{"formula": "NbSbF", "sg": "R3m", "xc": "optB88-vdW", "lowest optical-branch frequency at the BZ center (negative for an imaginary mode) [1/cm]": 59.75}
{"formula": "CdHg3S2Se2", "sg": "P3m1", "xc": "PET-OMAD-S (machine-learned potential)", "lowest optical-branch frequency at the BZ center (negative for an imaginary mode) [1/cm]": 19.48}